Relaxed structures from a DFT study of Cu on Si's site at the Frank partial of interstitial type in Si (Fd-3m)

They can include metastable forms and reference structures, such as a clean host or a free molecule. Learned potentials proposed many of the starting structures, and made any amorphous part.

The defect in the dipole's cell (CuSi623, charge -1), relaxed in r2SCAN:
624
Lattice="20.0514 -20.3168 -0.0005 20.2121 20.3168 -0.0013 0 0 15.3992" pbc="T T T"
Si 25.359 -12.389 0.015
Si 18.641 -9.755 0.026
Si 14.114 -9.171 0
Si 25.555 6.784 0.038
Si 18.796 9.019 0.04
Si 25.567 9.177 0.001
Si 21.042 9.771 0.018
Si 14.338 12.404 0.021
Si 25.369 -10.046 0.068
Si 27.656 -9.518 0.111
Si 20.895 -9.016 0.057
Si 27.653 -7.136 0.128
Si 14.131 -6.778 0.052
Si 20.917 -6.665 0.098
Si 29.917 -6.552 0.137
Si 23.197 -5.977 0.114
Si 16.368 -5.909 0.099
Si 16.38 -3.529 0.14
Si 11.798 -2.816 0.131
Si 18.659 -2.749 0.147
Si 21.032 2.743 0.134
Si 27.893 2.825 0.116
Si 23.309 3.527 0.119
Si 16.452 3.598 0.149
Si 23.322 5.908 0.066
Si 16.494 5.976 0.105
Si 9.78 6.562 0.133
Si 18.772 6.667 0.082
Si 12.044 7.144 0.123
Si 12.047 9.527 0.109
Si 14.328 10.059 0.062
Si 29.936 -4.154 0.179
Si 23.24 -3.601 0.151
Si 25.527 -2.889 0.175
Si 18.708 -0.376 0.205
Si 20.983 0.37 0.201
Si 14.165 2.889 0.181
Si 9.76 4.164 0.177
Si 25.518 -0.466 0.284
Si 14.175 0.466 0.301
Si 11.914 -0.298 0.434
Si 27.777 0.305 0.425
Si 8.301 -1.34 1.471
Si 31.391 1.352 1.465
Si 6.014 -1.135 1.593
Si 33.738 -1.111 1.645
Si 5.955 1.126 1.649
Si 33.679 1.15 1.586
Si 19.749 -19.142 1.729
Si 35.849 -1.939 1.728
Si 3.846 1.959 1.727
Si 37.814 1.985 1.717
Si 22.09 18.353 1.723
Si 19.943 19.164 1.736
Si 17.561 -15.991 1.815
Si 19.759 -15.205 1.822
Si 19.756 -12.877 1.848
Si 6.384 -4.769 1.839
Si 8.502 -3.636 1.842
Si 31.187 3.649 1.831
Si 33.305 4.782 1.826
Si 19.936 15.221 1.847
Si 22.131 16.011 1.83
Si 24.122 -16.059 1.855
Si 13.075 -13.209 1.855
Si 26.448 -13.25 1.938
Si 15.26 -12.236 1.869
Si 21.989 -12.144 1.908
Si 15.265 -9.88 1.925
Si 10.788 -9.581 1.882
Si 10.851 -7.201 1.891
Si 33.332 -4.726 1.894
Si 35.627 -4.239 1.863
Si 6.366 4.741 1.89
Si 28.829 7.207 1.878
Si 22.188 9.029 1.946
Si 28.87 9.587 1.883
Si 24.414 9.887 1.924
Si 17.705 12.158 1.918
Si 24.426 12.246 1.885
Si 19.938 12.888 1.894
Si 26.608 13.222 1.866
Si 13.253 13.264 1.945
Si 28.748 -10.437 2.034
Si 21.996 -9.81 1.99
Si 24.278 -9.188 2
Si 17.5 -9.039 1.97
Si 31.002 -7.488 2.045
Si 24.302 -6.824 2.037
Si 17.516 -6.679 2.023
Si 12.977 -6.041 1.982
Si 19.779 -5.901 2.035
Si 12.967 -3.605 2.046
Si 26.723 3.605 2.032
Si 19.912 5.888 2.01
Si 26.71 6.043 1.966
Si 22.173 6.666 1.988
Si 15.388 6.826 2.026
Si 8.699 7.499 2.041
Si 15.412 9.191 1.989
Si 17.685 9.821 1.962
Si 10.961 10.448 2.034
Si 26.583 -6.204 2.057
Si 26.621 -3.796 2.09
Si 19.809 -3.536 2.068
Si 28.899 -3.148 2.139
Si 15.235 -2.767 2.082
Si 22.096 -2.799 2.082
Si 22.121 -0.421 2.133
Si 17.57 0.407 2.14
Si 24.463 2.743 2.051
Si 17.593 2.787 2.077
Si 10.793 3.156 2.139
Si 19.88 3.522 2.055
Si 13.071 3.801 2.091
Si 13.108 6.208 2.053
Si 15.307 -0.363 2.198
Si 24.387 0.346 2.182
Si 28.813 -0.708 2.425
Si 10.879 0.717 2.431
Si 8.826 -0.07 3.334
Si 30.865 0.082 3.328
Si 5.038 -1.927 3.54
Si 34.653 1.941 3.533
Si 32.54 -1.581 3.567
Si 2.884 -1.156 3.639
Si 36.81 1.178 3.633
Si 7.155 1.597 3.57
Si 20.764 -18.344 3.658
Si 20.84 -16.004 3.74
Si 16.463 -15.227 3.745
Si 36.846 -1.136 3.653
Si 2.85 1.156 3.653
Si 34.507 4.23 3.742
Si 18.932 18.363 3.668
Si 23.055 -15.26 3.781
Si 16.425 -12.908 3.789
Si 23.089 -12.948 3.827
Si 18.647 -12.118 3.773
Si 11.925 -10.241 3.806
Si 14.077 -9.179 3.837
Si 9.703 -6.545 3.806
Si 5.181 -4.216 3.755
Si 9.726 -4.154 3.79
Si 32.248 -3.867 3.817
Si 7.447 3.883 3.815
Si 29.961 4.161 3.78
Si 29.975 6.552 3.793
Si 32.106 7.712 3.78
Si 27.731 10.245 3.814
Si 21.048 12.113 3.824
Si 27.779 12.61 3.795
Si 23.26 12.922 3.806
Si 16.615 12.964 3.84
Si 23.225 15.244 3.762
Si 16.645 15.279 3.792
Si 18.861 16.019 3.768
Si 25.367 -12.391 3.862
Si 25.386 -10.048 3.913
Si 18.621 -9.787 3.913
Si 20.882 -9.037 3.937
Si 14.13 -6.791 3.906
Si 23.322 5.906 3.917
Si 18.771 6.667 3.931
Si 25.555 6.783 3.89
Si 18.796 9.02 3.89
Si 25.572 9.177 3.851
Si 21.042 9.771 3.868
Si 14.324 10.059 3.911
Si 14.337 12.404 3.871
Si 27.667 -9.519 3.954
Si 27.654 -7.136 3.977
Si 20.911 -6.687 3.959
Si 29.917 -6.552 3.986
Si 16.386 -5.975 3.983
Si 23.191 -5.987 3.969
Si 29.936 -4.154 4.029
Si 16.39 -3.572 4.006
Si 23.237 -3.61 4.004
Si 25.523 -2.893 4.026
Si 11.799 -2.819 3.978
Si 18.66 -2.77 4.005
Si 21.031 2.738 3.984
Si 27.891 2.822 3.967
Si 14.165 2.889 4.024
Si 23.308 3.524 3.97
Si 16.451 3.599 3.997
Si 9.759 4.165 4.028
Si 16.494 5.976 3.954
Si 9.779 6.563 3.983
Si 12.043 7.145 3.973
Si 12.041 9.528 3.956
Si 25.515 -0.47 4.134
Si 18.707 -0.391 4.057
Si 20.98 0.363 4.052
Si 14.176 0.465 4.141
Si 11.914 -0.3 4.281
Si 27.775 0.303 4.275
Si 8.301 -1.34 5.322
Si 31.391 1.351 5.315
Si 6.014 -1.135 5.443
Si 33.68 1.155 5.441
Si 33.738 -1.107 5.498
Si 5.955 1.127 5.5
Si 19.75 -19.134 5.585
Si 35.848 -1.937 5.58
Si 3.846 1.961 5.579
Si 37.814 1.992 5.568
Si 22.089 18.355 5.574
Si 19.944 19.17 5.589
Si 24.12 -16.057 5.708
Si 17.563 -15.981 5.666
Si 19.765 -15.211 5.665
Si 13.059 -13.219 5.701
Si 19.775 -12.886 5.683
Si 15.231 -12.247 5.712
Si 22.005 -12.138 5.747
Si 10.797 -9.58 5.741
Si 10.85 -7.201 5.74
Si 6.384 -4.768 5.69
Si 33.332 -4.726 5.745
Si 35.627 -4.238 5.714
Si 8.503 -3.636 5.691
Si 31.183 3.645 5.682
Si 6.365 4.743 5.742
Si 33.298 4.777 5.677
Si 28.833 7.208 5.732
Si 28.877 9.588 5.739
Si 24.427 12.246 5.735
Si 19.938 12.888 5.745
Si 26.61 13.222 5.716
Si 19.936 15.22 5.698
Si 22.13 16.013 5.681
Si 26.446 -13.248 5.791
Si 15.208 -9.895 5.756
Si 24.296 -9.193 5.838
Si 12.974 -6.041 5.831
Si 26.712 6.043 5.818
Si 22.173 6.666 5.838
Si 22.19 9.029 5.796
Si 15.41 9.191 5.838
Si 17.683 9.821 5.812
Si 24.416 9.887 5.773
Si 17.704 12.157 5.768
Si 13.253 13.264 5.795
Si 28.746 -10.437 5.885
Si 22.023 -9.806 5.862
Si 17.451 -9.219 5.89
Si 31.002 -7.487 5.895
Si 17.534 -6.799 5.927
Si 24.304 -6.83 5.89
Si 26.583 -6.204 5.906
Si 19.775 -5.948 5.907
Si 26.622 -3.796 5.94
Si 12.966 -3.604 5.893
Si 19.804 -3.57 5.925
Si 15.229 -2.752 5.917
Si 22.09 -2.813 5.934
Si 24.462 2.739 5.901
Si 17.593 2.789 5.924
Si 19.88 3.523 5.904
Si 26.722 3.604 5.883
Si 13.071 3.798 5.939
Si 19.912 5.888 5.859
Si 13.108 6.207 5.901
Si 15.388 6.826 5.875
Si 8.697 7.499 5.893
Si 10.959 10.448 5.885
Si 28.899 -3.147 5.989
Si 15.304 -0.353 6.037
Si 22.118 -0.431 5.984
Si 24.383 0.341 6.031
Si 17.569 0.41 5.985
Si 10.792 3.155 5.988
Si 28.814 -0.707 6.275
Si 10.879 0.716 6.279
Si 8.827 -0.07 7.184
Si 30.865 0.084 7.18
Si 5.034 -1.923 7.39
Si 32.538 -1.581 7.418
Si 7.156 1.598 7.42
Si 34.66 1.959 7.383
Si 20.76 -18.323 7.516
Si 18.655 -11.936 7.486
Si 2.881 -1.15 7.489
Si 36.847 -1.13 7.504
Si 2.844 1.165 7.504
Si 36.812 1.185 7.485
Si 18.931 18.364 7.518
Si 20.831 -15.976 7.601
Si 23.053 -15.251 7.635
Si 16.475 -15.181 7.589
Si 16.465 -12.843 7.612
Si 5.18 -4.213 7.604
Si 9.726 -4.154 7.64
Si 29.962 4.166 7.631
Si 34.521 4.253 7.589
Si 29.983 6.556 7.647
Si 32.116 7.719 7.637
Si 27.78 12.611 7.646
Si 23.224 15.245 7.612
Si 16.645 15.279 7.642
Si 18.86 16.02 7.618
Si 23.081 -12.939 7.679
Si 25.363 -12.388 7.717
Si 11.943 -10.234 7.669
Si 14.102 -9.175 7.714
Si 9.704 -6.545 7.656
Si 32.249 -3.866 7.666
Si 7.447 3.883 7.665
Si 25.556 6.784 7.74
Si 18.796 9.02 7.739
Si 25.572 9.177 7.701
Si 21.043 9.771 7.717
Si 27.732 10.246 7.665
Si 21.048 12.113 7.673
Si 14.337 12.404 7.721
Si 23.26 12.922 7.656
Si 16.615 12.964 7.69
Si 25.384 -10.045 7.766
Cu 18.679 -9.669 7.766
Si 27.666 -9.519 7.808
Si 20.888 -9.112 7.808
Si 27.656 -7.135 7.827
Si 14.129 -6.784 7.752
Si 20.919 -6.743 7.819
Si 29.919 -6.551 7.835
Si 23.185 -5.993 7.82
Si 16.371 -5.927 7.802
Si 16.381 -3.543 7.831
Si 11.799 -2.818 7.827
Si 18.657 -2.758 7.844
Si 21.032 2.741 7.832
Si 27.893 2.825 7.818
Si 23.309 3.526 7.819
Si 16.451 3.599 7.846
Si 23.323 5.907 7.766
Si 16.493 5.977 7.803
Si 9.779 6.563 7.833
Si 18.771 6.667 7.781
Si 12.043 7.144 7.823
Si 12.041 9.528 7.807
Si 14.323 10.059 7.761
Si 29.937 -4.153 7.878
Si 23.24 -3.613 7.853
Si 25.525 -2.892 7.874
Si 18.708 -0.383 7.902
Si 20.981 0.367 7.899
Si 14.164 2.89 7.873
Si 9.759 4.165 7.878
Si 25.517 -0.469 7.983
Si 14.175 0.467 7.988
Si 11.914 -0.3 8.13
Si 27.775 0.305 8.124
Si 8.3 -1.34 9.171
Si 31.394 1.36 9.164
Si 6.013 -1.133 9.293
Si 33.74 -1.103 9.344
Si 5.955 1.128 9.349
Si 33.683 1.16 9.284
Si 19.747 -19.132 9.432
Si 35.848 -1.937 9.428
Si 3.848 1.964 9.429
Si 37.819 2.011 9.413
Si 22.087 18.358 9.423
Si 19.942 19.171 9.437
Si 17.566 -15.957 9.506
Si 19.741 -15.107 9.493
Si 13.101 -13.189 9.549
Si 19.725 -12.737 9.484
Si 6.383 -4.766 9.539
Si 8.503 -3.636 9.541
Si 31.195 3.658 9.529
Si 33.313 4.8 9.524
Si 19.936 15.221 9.548
Si 22.13 16.015 9.53
Si 24.119 -16.053 9.558
Si 26.446 -13.247 9.642
Si 15.283 -12.187 9.552
Si 21.993 -12.116 9.603
Si 15.293 -9.826 9.637
Si 10.797 -9.579 9.593
Si 17.509 -8.96 9.584
Si 10.851 -7.199 9.591
Si 33.332 -4.725 9.594
Si 35.626 -4.237 9.563
Si 6.365 4.744 9.593
Si 28.833 7.209 9.582
Si 22.19 9.03 9.645
Si 28.877 9.589 9.59
Si 24.417 9.888 9.623
Si 17.704 12.157 9.617
Si 24.427 12.246 9.585
Si 19.938 12.888 9.594
Si 26.61 13.224 9.566
Si 13.253 13.265 9.645
Si 28.747 -10.437 9.738
Si 22.076 -9.784 9.687
Si 24.335 -9.179 9.716
Si 31.002 -7.487 9.745
Si 24.317 -6.817 9.735
Si 12.974 -6.037 9.679
Si 19.769 -5.901 9.722
Si 12.966 -3.601 9.743
Si 26.724 3.607 9.733
Si 19.912 5.889 9.709
Si 26.714 6.045 9.668
Si 22.173 6.667 9.687
Si 15.388 6.826 9.725
Si 8.698 7.499 9.744
Si 15.41 9.191 9.688
Si 17.683 9.821 9.661
Si 10.96 10.448 9.736
Si 17.491 -6.637 9.757
Si 26.593 -6.196 9.757
Si 26.627 -3.79 9.789
Si 19.812 -3.537 9.764
Si 28.903 -3.143 9.838
Si 22.097 -2.796 9.777
Si 15.228 -2.747 9.764
Si 22.123 -0.419 9.832
Si 17.57 0.412 9.833
Si 24.465 2.744 9.751
Si 17.593 2.79 9.773
Si 10.793 3.155 9.838
Si 19.88 3.524 9.753
Si 13.071 3.798 9.788
Si 13.108 6.207 9.751
Si 15.303 -0.35 9.886
Si 24.388 0.348 9.88
Si 28.817 -0.704 10.123
Si 10.88 0.716 10.129
Si 8.827 -0.07 11.033
Si 30.867 0.089 11.026
Si 5.031 -1.919 11.239
Si 34.656 1.952 11.233
Si 20.755 -18.301 11.35
Si 32.54 -1.577 11.264
Si 2.877 -1.144 11.338
Si 36.848 -1.127 11.349
Si 36.814 1.189 11.326
Si 7.156 1.597 11.27
Si 20.816 -15.945 11.422
Si 16.469 -15.203 11.443
Si 2.837 1.173 11.351
Si 34.516 4.242 11.438
Si 18.931 18.364 11.366
Si 23.047 -15.25 11.482
Si 16.436 -12.881 11.474
Si 23.075 -12.939 11.524
Si 18.64 -12.043 11.466
Si 11.943 -10.229 11.522
Si 18.62 -9.702 11.531
Si 9.703 -6.544 11.506
Si 5.179 -4.21 11.454
Si 9.726 -4.153 11.49
Si 32.249 -3.863 11.515
Si 7.447 3.883 11.515
Si 29.968 4.168 11.478
Si 29.991 6.559 11.493
Si 32.127 7.724 11.479
Si 27.731 10.246 11.516
Si 21.048 12.113 11.523
Si 27.78 12.612 11.495
Si 23.26 12.923 11.505
Si 16.615 12.964 11.539
Si 23.224 15.245 11.461
Si 16.645 15.278 11.491
Si 18.86 16.02 11.467
Si 25.359 -12.386 11.565
Si 25.403 -10.045 11.63
Si 14.101 -9.162 11.551
Si 20.893 -9.01 11.589
Si 14.127 -6.769 11.607
Si 20.92 -6.661 11.643
Si 23.323 5.909 11.616
Si 18.771 6.667 11.63
Si 25.556 6.785 11.589
Si 18.795 9.02 11.589
Si 25.572 9.178 11.551
Si 21.042 9.771 11.566
Si 14.324 10.058 11.611
Si 14.337 12.403 11.571
Si 27.679 -9.518 11.67
Si 27.659 -7.134 11.678
Si 29.921 -6.55 11.686
Si 23.2 -5.973 11.661
Si 16.351 -5.868 11.661
Si 29.938 -4.151 11.728
Si 23.243 -3.598 11.7
Si 16.371 -3.502 11.701
Si 25.529 -2.886 11.723
Si 11.799 -2.817 11.677
Si 18.658 -2.746 11.692
Si 20.984 0.372 11.749
Si 21.033 2.745 11.682
Si 27.896 2.827 11.666
Si 14.165 2.889 11.723
Si 23.31 3.528 11.669
Si 16.451 3.599 11.696
Si 9.759 4.165 11.728
Si 16.494 5.976 11.653
Si 9.779 6.562 11.684
Si 12.043 7.143 11.674
Si 12.041 9.527 11.658
Si 25.519 -0.464 11.833
Si 18.709 -0.374 11.752
Si 14.176 0.467 11.84
Si 11.914 -0.299 11.98
Si 27.779 0.307 11.974
Si 8.3 -1.34 13.02
Si 31.393 1.357 13.015
Si 6.013 -1.134 13.142
Si 33.681 1.154 13.135
Si 33.739 -1.107 13.194
Si 5.954 1.128 13.198
Si 19.751 -19.126 13.272
Si 35.849 -1.935 13.274
Si 3.845 1.962 13.277
Si 37.814 1.995 13.266
Si 22.088 18.356 13.272
Si 19.945 19.176 13.282
Si 24.115 -16.055 13.406
Si 17.561 -15.979 13.361
Si 19.754 -15.178 13.369
Si 13.083 -13.201 13.402
Si 19.746 -12.845 13.39
Si 15.267 -12.222 13.412
Si 10.794 -9.579 13.443
Si 10.849 -7.199 13.443
Si 6.383 -4.766 13.388
Si 33.332 -4.724 13.443
Si 35.627 -4.236 13.412
Si 8.503 -3.635 13.391
Si 31.192 3.653 13.379
Si 6.362 4.743 13.441
Si 33.309 4.789 13.374
Si 28.836 7.209 13.429
Si 28.875 9.588 13.441
Si 24.426 12.246 13.434
Si 19.938 12.887 13.444
Si 26.609 13.224 13.415
Si 19.936 15.22 13.397
Si 22.13 16.014 13.379
Si 26.443 -13.249 13.489
Si 21.987 -12.135 13.454
Si 15.272 -9.864 13.467
Si 22.004 -9.8 13.516
Si 24.285 -9.182 13.544
Si 17.506 -9.013 13.497
Si 12.97 -6.033 13.532
Si 26.715 6.045 13.516
Si 22.172 6.667 13.537
Si 22.188 9.03 13.494
Si 15.411 9.19 13.538
Si 17.685 9.82 13.511
Si 24.414 9.888 13.472
Si 17.705 12.157 13.467
Si 13.254 13.265 13.495
Si 28.753 -10.438 13.594
Si 31.003 -7.487 13.596
Si 24.307 -6.818 13.583
Si 17.511 -6.654 13.564
Si 26.587 -6.2 13.606
Si 19.779 -5.887 13.574
Si 26.623 -3.793 13.639
Si 12.964 -3.596 13.597
Si 19.811 -3.525 13.614
Si 22.099 -2.793 13.628
Si 15.221 -2.727 13.627
Si 24.465 2.746 13.601
Si 17.594 2.792 13.625
Si 19.881 3.525 13.604
Si 26.725 3.607 13.581
Si 13.073 3.795 13.64
Si 19.912 5.89 13.559
Si 13.11 6.205 13.602
Si 15.389 6.825 13.575
Si 8.696 7.499 13.593
Si 10.964 10.448 13.59
Si 28.901 -3.146 13.688
Si 22.123 -0.416 13.682
Si 15.3 -0.337 13.746
Si 24.389 0.349 13.73
Si 17.569 0.415 13.686
Si 10.794 3.154 13.689
Si 28.815 -0.706 13.973
Si 10.88 0.716 13.98
Si 8.827 -0.07 14.883
Si 30.866 0.085 14.876
Si 5.036 -1.925 15.089
Si 32.538 -1.582 15.114
Si 7.155 1.596 15.118
Si 34.655 1.945 15.083
Si 20.761 -18.333 15.206
Si 2.882 -1.154 15.188
Si 36.846 -1.135 15.2
Si 2.845 1.159 15.201
Si 36.811 1.178 15.18
Si 18.933 18.365 15.212
Si 20.831 -15.991 15.288
Si 23.049 -15.256 15.333
Si 16.467 -15.221 15.296
Si 16.429 -12.9 15.334
Si 18.643 -12.092 15.334
Si 5.181 -4.214 15.304
Si 9.725 -4.153 15.341
Si 29.965 4.165 15.328
Si 34.511 4.234 15.29
Si 29.984 6.555 15.344
Si 32.119 7.718 15.332
Si 27.778 12.611 15.345
Si 23.224 15.244 15.31
Si 16.646 15.28 15.34
Si 18.862 16.021 15.315
Si 23.077 -12.942 15.377
Si 11.948 -10.235 15.364
Si 9.701 -6.543 15.357
Si 32.247 -3.867 15.365
Si 7.447 3.882 15.363
Si 27.723 10.246 15.362
Si 21.048 12.113 15.373
Si 23.26 12.922 15.355
Si 16.616 12.965 15.389
